Computed values

* (112)-oriented BeZnSe2 surface (P-4m2), Se-terminated, with ZnBe beneath: r²SCAN γ_surf 0.5 J m-2
* (10-1)-oriented Bi2CaO4 surface (C2/c), O-terminated, with O and Ca2Bi2 beneath: r²SCAN γ_surf 0.3 J m-2
* (110)-oriented In3Ho surface (Pm-3m), terminated by half a layer of In, with HoIn beneath: r²SCAN γ_surf 0.9 J m-2
* (01-111)-oriented Sb2Te2S surface (R-3m), Te-terminated, with Sb beneath: r2SCAN+rVV10 γ_surf 0.3 J m-2
* osmium tetrabromide (OsBr4) (Pbca), (010) facet, terminated by half a layer of Br, with half a layer of Br and Os beneath: r2SCAN+rVV10 γ_surf 0.2 J m-2
* (110)-oriented SrSi6N8 surface (Imm2), terminated by half a layer of Sr, with N beneath: r²SCAN γ_surf 2.0 J m-2
* (010)-oriented SmK3As2S8 surface (C2/c), terminated by K2S2 (out of K3S2), with 2 As beneath: r2SCAN+rVV10 γ_surf 0.3 J m-2
* Mg2CrIr5B2 (P4/mbm), (110) surface, ending in half a plane of Cr over MgIr2: r²SCAN γ_surf 2.2 J m-2
* CaSc2S4 (Pnma), (001) surface, ending in S over CaS: r²SCAN γ_surf 0.8 J m-2
* (010)-oriented wurtz-stannite GaCd2AgS4 surface, Cd2S2-terminated, with GaS beneath: r²SCAN γ_surf 0.4 J m-2
* BiAl(BO3)2 (C2), (10-1) surface, ending in O over O: r²SCAN γ_surf 0.9 J m-2
* CuRh(SO4)2 (C2/m), (001) surface, ending in half a plane of Cu over O: r²SCAN γ_surf 0.5 J m-2
* (011)-oriented Fe2MnB4 surface (Immm), terminated by half a layer of Mn, with B beneath: r²SCAN γ_surf 2.9 J m-2
* (110)-oriented B1 potassium hydride surface, KH-terminated, with KH beneath: r²SCAN γ_surf 0.3 J m-2
* (012)-oriented PdNi3Si4 surface (P21/m), terminated by 4 Si, with Ni3Pd beneath: r²SCAN γ_surf 1.5 J m-2
* Fe2Ni (Cmcm), (131) surface, ending in Fe2Ni over Fe2Ni: r²SCAN γ_surf 2.2 J m-2
* YMgInTe3 (Cmcm), (011) surface, ending in Mg over Te: r2SCAN+rVV10 γ_surf 0.4 J m-2
* AgCrP2S6 (P2/c), (010) surface, ending in Ag over 2 S: r2SCAN+rVV10 γ_surf 0.4 J m-2
* Ti3Si (P42/n), (100) surface, ending in Ti over Si and Ti: r²SCAN γ_surf 2.1 J m-2
* (110)-oriented Au2Hf surface (I4/mmm), Au2Hf-terminated, with Au2Hf beneath: r²SCAN γ_surf 1.2 J m-2
* (011)-oriented KDy(SO4)2·H2O surface (P21/c), H-terminated, with 2 O (out of O2H), half a layer of K2O2H2, H (out of O2H) and O beneath: r²SCAN γ_surf 0.3 J m-2
* (110)-oriented TiBi2O5 surface (Cmc21), Bi-terminated, with O beneath: r²SCAN γ_surf 0.7 J m-2
* (110)-oriented IrMnTiGe surface (F-43m), IrMnTiGe-terminated, with IrMnTiGe beneath: r²SCAN γ_surf 2.3 J m-2
* (001)-oriented PtCaGe2 surface (Cmcm), terminated by half a layer of CaGe2, with Ge beneath: r²SCAN γ_surf 1.2 J m-2
* (112)-oriented In4Au3La surface (P4/mmm), Au-terminated, with 2 In beneath: r²SCAN γ_surf 0.7 J m-2
* Cu2C3S3 (P-1), (110) surface, ending in half a plane of Cu over S: r²SCAN γ_surf 0.2 J m-2
* NbRh (P4/mmm), (100) surface, ending in half a plane of Rh over Nb: r²SCAN γ_surf 2.6 J m-2
* (100)-oriented Zr2PdAgF11 surface (C2/m), F-terminated, with F and 2 F beneath: r²SCAN γ_surf 0.3 J m-2
* (100)-oriented RhZrSi surface (Pnma), Zr-terminated, with Rh beneath: r²SCAN γ_surf 2.5 J m-2
* (10-1)-oriented CrInBi2O6 surface (P21/c), terminated by 2 O, with O, Bi2InCr, O, 2 O and O beneath: r2SCAN+U γ_surf 1.0 J m-2
* SrPdF4 (I4/mcm), (112) surface, ending in F over 2 F: r²SCAN γ_surf 0.7 J m-2
* (001)-oriented PdMg2F8 surface (C2/m), terminated by 2 F, with MgF2 beneath: r²SCAN γ_surf 0.3 J m-2